Simulation summary

We ran r²SCAN-D4//ωB97X-D3(BJ) on the gas-phase dissociative ionization e⁻ + NbCl4(NEtMe) → NbCl3(NEtMe) + Cl⁺ + 2 e⁻ (remark: not checked against measurements) and found that its reaction threshold energy from thermochemistry at 0 K is 16.26 eV. We ran binary-encounter-Bethe (BEB) theory on G0W0 levels//ωB97X-D3(BJ) on gaseous PMe2(NEt2) (name: (diethylamino)dimethylphosphine) (remark: not checked against measurements) and found that its total electron-impact ionization cross section at 10 eV is 0.616 Å², its total electron-impact ionization cross section at 12 eV is 1.41 Å², its total electron-impact ionization cross section at 15 eV is 3.79 Å², its total electron-impact ionization cross section at 20 eV is 9.43 Å², its total electron-impact ionization cross section at 30 eV is 17.5 Å² and its total electron-impact ionization cross section at 50 eV is 23.8 Å². We ran binary-encounter-Bethe (BEB) theory on G0W0 levels//ωB97X-D3(BJ) on gaseous PHMe2 (name: dimethylphosphine) (remark: this method missed its lab check) and found that its maximum total electron-impact ionization cross section is 10.8 Å². When wurtzite GaN alloyed with In at 8.33% of the cation sites ((0001) thin film, +1% epitaxial strain, one Ga44In4N48 SQS supercell, lowest unconstrained path found for ferroelectric switching of 48 f.u.) is calculated with HSE06 on r²SCAN+rVV10 geometries (remark: not checked against measurements), the ferroelectric switching energy barrier is 104.2 meV per formula unit. When a surface Si vacancy on Si-terminated WSi2(101) (C11b phase) (ideal bulk truncation, energetically most favorable termination) is calculated with PBEsol (remark: the same calculation in r2SCAN missed its lab check on pure metals' adatoms; this ideal face wouldn't be stable in equilibrium; may not be converged with the cell's size), the diffusion activation energy Q = E_f + E_m along [010], stoichiometric crystal at 300 °C is 3.22 eV and the activation energy for diffusion perpendicular to [010] (formation + migration), stoichiometric crystal at 300 °C is 3.61 eV. When an In atom (with a share of the trapped electrons; neighbours O at 2.03, 2.26, 2.27 and 2.37 Å; nearest metal Zn at 2.72 Å; 5.41 Å from the defect) at interstitial H (charge -1; as a hydroxyl; nearest metals Zn at 2.4 Å, Zn at 2.4 Å, Zn at 2.6 Å, Zn at 2.8 Å and In at 2.9 Å) in amorphous In-Zn oxide (In:Zn = 1:5) is calculated with LAK ΔSCF on r²SCAN geometries (remark: not checked against measurements; a learned potential made the glass; it may ionize in a larger cell; metals trap two of the electrons, and in HSE06 such forms are almost never as stable as charge +1; without the cell's charged background, about 0.2 eV higher per unit of positive charge), the In 3d core-level shift (CLS) from the mean In binding energy in the pristine film is -0.80 eV. We ran r²SCAN-D4/SMD//B3LYP-D4 with no outer waters on the aqueous conversion of [Cu(C7H6N2)(H2O)5]²⁺ (octahedral, doublet, ligand bound by 1 ring N, protonated at ring N) to [Cu(C7H6N2)(H2O)4]²⁺ (square pyramidal, doublet, ligand bound by 1 ring N, protonated at ring N) (balanced by liquid water; ligand, in any protonation state: benzimidazole) (remark: not checked against measurements) and found that its change in standard Gibbs free energy at 25 °C is 3.4 kJ/mol. We ran r²SCAN on Be on Al's site next to Ga on Al's site in wurtzite AlN [P63mc] (charge -1) and found that its Bader partial charge q on one nitrogen atom lying 3.2 Å from the defect center is -2.41 e, its Bader partial charge q on one aluminum atom lying 3.7 Å from the defect center is 2.41 e and its Al Bader charge averaged over 2 atoms located 4.3 Å from the center of the defect is 2.41 e. We ran HSE06 on Ge on Zr's site next to Hf on Zr's site in monoclinic ZrO2 [P21/c] (charge -1, spin 1/2, about C1 symmetry, nucleus: Ge with 3 O at 1.84 to 1.87 Å, part of the defect and with the most spin) (remark: this charge is never the stable one; the isotropic part lacks core polarization) and found that its ⁷³Ge isotropic HF parameter a is -1074 MHz and its anisotropic ⁷³Ge hyperfine coupling constant b (A∥ = a + 2b) is -15.7 MHz. We ran r²SCAN ΔSCF on r²SCAN+rVV10 geometries on an N atom (in C12H31MoN4, which has no bond to the surface; bonded to 2 C and Mo) of reacted Mo(NtBu)2(NMe2)2 (turned into C12H31MoN4 (with H from the slab, with no bond to the surface)) on 1 ML H(fcc)/Ru(0001) (0.63 nm⁻² coverage) (remark: its lab check passed, but had no case like this; other products may be lower; a charge-transfer final state, so the main line may lie higher) and found that its BE(N 1s) relative to the Fermi edge with single-line experimental calibration is 398.79 eV. When magnesium-doped GaAlAs2 (P-4m2) with [Mg_Al] = 1.4×10²¹ cm⁻³ (12.5% of that sublattice) (non-SOC calculation, ordered alloy host at its undoped r2SCAN lattice constants, periodic neutral impurity array) is calculated with HSE06 on r²SCAN geometries (remark: this method missed its lab check), the Drude optical mass parallel to c for the rigid valence bands of the undoped host with the same number of holes is 0.493 m₀ and the optical (conductivity) effective mass of holes normal to the c axis (undoped host, RBA, same carrier density) is 0.495 m₀. We ran HSE06 on interstitial W in monoclinic HfO2 [P21/c] (net spin 1 μB at charge -3 and 0 μB at charge -4) (remark: one charge is never the lowest (negative U); such values missed their lab check) and found that its relaxation energy in charge state -3, from the equilibrium geometry of charge state -4 is 0.85 eV, its HR factor, q = -3, starting at the q = -4 geometry is 39, its effective harmonic phonon energy of the q = -3 potential energy curve in the -3/-4 configuration coordinate diagram is 16 meV, its relaxation energy in charge state -4, from the equilibrium geometry of charge state -3 is 1.11 eV, its HR factor, q = -4, starting at the q = -3 geometry is 54 and its effective harmonic phonon energy of the q = -4 potential energy curve in the -3/-4 configuration coordinate diagram is 16 meV. When an Ti atom inserted into amorphous Cu50Zr50 (initial guess: largest voids, structure relaxed, mean across sites) is calculated with r²SCAN (remark: a learned potential made the glass), the Bader charge of Ti at the saddle point of the lowest-barrier hop is 0.55 e, the Bader volume of Ti at the transition state of the easiest hop is 14.9 Å³, the Ti magnetic moment at the saddle point of the easiest hop is 0.4 Bohr magnetons and the shortest interatomic distance to Ti at the saddle point of the minimum-barrier jump is 2.43 Å. When an unsupported (100) film with a thickness of 1.22 nm, made of PtAl [P213, cubic] (film of 10 atomic layers, two mixed Al/Pt surfaces cut 0.92 Å above the underlying Al/Pt layer, top surface covered with an ordered hydrogen adlayer of 4.2 atoms nm⁻²) is calculated with r²SCAN, the H height above the topmost atom of the film is 1.52 Å and the shortest H–Pt adsorbate–substrate distance is 1.60 Å. We ran PBEsol on the band of the Ga-O stretch of OH bonded to Ga (the lower in wavenumber of 2 such; one mode per cell) at the reacting site after the step O-ZrCl3* + H2O → O-ZrCl2(OH)* + HCl (earlier: ZrCl4 binds at O-H and loses Cl as HCl) on amorphous InGaZnO4 with 6.9 OH per nm² (1.2 nm² cell) (remark: not checked against measurements; one small patch, and a learned potential made the glass; other bonds also changed, which the equation doesn't show; the product may have lower forms; rough, from few k-points) and found that its total in-plane IR intensity per cell (both components added) is 100 km/mol. When the gas-phase dissociation Ti(SiH3)(NMe2)3⁺ (rearranged) → Ti(NMe2)3⁺ + SiH3 is calculated with ωB97M-V//ωB97X-D3(BJ) (remark: not checked against measurements), the dissociation energy (T = 0 K) is 2.29 eV. We ran binary-encounter-Bethe (BEB) theory on G0W0 levels//ωB97X-D3(BJ) on gaseous Cu(acac)(CNMe) (name: (acetylacetonato)(methyl isocyanide)copper) (remark: not checked against measurements) and found that its Maxwellian EII rate coefficient at kT_e = 2 eV is 1.1e-15 m³/s, its Maxwellian EII rate coefficient at kT_e = 3 eV is 6.6e-15 m³/s, its Maxwellian EII rate coefficient at kT_e = 5 eV is 3.7e-14 m³/s and its Maxwellian EII rate coefficient at kT_e = 10 eV is 1.8e-13 m³/s. We ran r²SCAN on a Ga atom (bonded to 4 O; 3.97 Å from the defect) at interstitial H (charge +1; as a hydroxyl; nearest metals Ga at 2.4 Å, Zn at 2.7 Å, Ga at 2.8 Å, Zn at 2.8 Å and Ga at 3.4 Å) in amorphous ternary oxide containing gallium and zinc in a mole ratio of 1 to 1 (remark: not checked against measurements; a learned potential made the glass; without the cell's charged background, about 0.2 eV higher per unit of positive charge; with the core hole its sign may differ) and found that its Ga 1s binding energy shift without final-state effects, relative to the Ga average in the defect-free film is 0.22 eV and its defect-induced initial-state shift in the Ga 1s binding energy of the same atom is 0.00 eV. When La,P-codoped polar orthorhombic Hf0.5Zr0.5O2 (Pca2₁) with 6.25% La and 6.25% P on the cation sites (zero stress, single Hf14Zr14La2P2O64 SQS, lowest-energy unconstrained switching path found, 32 f.u. reversed) is calculated with HSE06 on r²SCAN+rVV10 geometries (remark: not checked against measurements; the polar phase is strongly distorted; a more distorted form of the stress-free polar phase is lower; the path passes a structure below both polar states; its saddle is one of uniform reversal), the ferroelectric switching energy barrier is 6.7 meV per formula unit. We ran optB88-vdW//rev-vdW-DF2 on the reaction Hf(MeCp)2(CH3)* → Hf(MeCp)2* + CH3* on Hf/N-terminated HfN(100) (remark: the same calculation in rev-vdW-DF2 missed its lab check) and found that its activation barrier relative to the adsorbed reactant is 0.55 eV. We ran r²SCAN-D4/SMD//B3LYP-D4 with 12 explicit outer waters on the aqueous equilibrium [MoO2(HPO4)(OH)(H2O)2]⁻ ⇌ [MoO3(HPO4)]²⁻ + 2 H2O + H⁺ (ligand, in any protonation state: phosphate) (remark: the same calculation in ωB97M-V/SMD missed its lab check; the method's mean absolute error on like measurements is 2.6 log units) and found that its pK_a at 25 °C is 1.7. We ran optB88-vdW//rev-vdW-DF2 on loss of one H atom from adsorbed AlH2I to the surface, forming AlHI* and H*, on Al-terminated NiAl(100) (remark: the same calculation in rev-vdW-DF2 missed its lab check) and found that its activation barrier relative to the adsorbed reactant is 0.35 eV and its E_a,app (from the gas-phase reactant) is -2.46 eV. When the second transition state in the aqueous cleavage of the Si-As bond of SiF3-AsH2 (a cluster model of arsenic-doped silicon) by water (3 further explicit waters, in pure water, associative path; at this point: H transfer) is calculated with ωB97M-V/SMD//B3LYP-D4, the Wiberg bond index of the Si–As bond to the leaving group is 0.90, the q_IAO(central Si) is 1.72 e and the IAO charge on the leaving As is -0.15 e. When a primary P recoil in gallium phosphide [F-43m, cubic] (primary knock-on atom with 4 bonds to Ga, directed along [0.17 -1 0.01], 48° from head-on with a bonded neighbor, aimed 1.6 Å wide of the Ga atom 4.2 Å ahead, 144-atom system at 0 K) is calculated with r²SCAN molecular dynamics, the maximum PKA displacement at a recoil energy of 6.91 eV is 1.38 Å, the maximum PKA displacement at a recoil energy of 9.95 eV is 2.21 Å, the maximum PKA displacement at a recoil energy of 11.9 eV is 2.70 Å, the maximum PKA displacement at a recoil energy of 14.3 eV is 3.41 Å, the maximum PKA displacement at a recoil energy of 15.7 eV is 3.90 Å and the maximum PKA displacement at a recoil energy of 17.2 eV is 6.53 Å.